- BaSrY₂O₅ (P1̄), P1̄ configuration, 0% heteroatomic pairs: DFT (PBEsol) E − E(Cm ordering) -3.776 meV per atom